DFT results

Q: What does SevenNet-l3i5 (machine-learned potential) give for Cd2SSe (space group R3m) (R3m order with 12% unlike pairs)?
A: The formation energy is -0.6 eV per atom.

Task: estimate the LAK result for PbAl2HfO6 (space group Imm2) (remark: doubtful: it includes the strain energy of another functional's geometry).
Answer: formation energy -2.9 eV per atom

Q: What does SevenNet-0 (machine-learned potential) give for RuNi (space group P4/mmm)?
A: The formation energy is 0.1 eV per atom.

Q: What does DFT (PBE) give for Al2SnO5 (space group P-1)?
A: The formation energy is -2.4 eV per atom.

Q: What does DFT (LDA) give for Pb2ZrSnO6 (space group P4/mmm)?
A: The formation energy is -2.2 eV per atom.

Q: What does PW91 give for ZrHfSiGe (space group Pmm2) (remark: doubtful: it includes the strain energy of another functional's geometry)?
A: The formation energy is -0.5 eV per atom.

Q: What does MACE-MPA-0 (machine-learned potential) give for In4PAs3 (space group I-42m)?
A: The formation energy is -0.2 eV per atom.

Q: What does r2SCAN+SOC give for Ta3Se4 (space group C2/m) (remark: doubtful: it includes the strain energy of another functional's geometry)?
A: The formation energy is -0.8 eV per atom.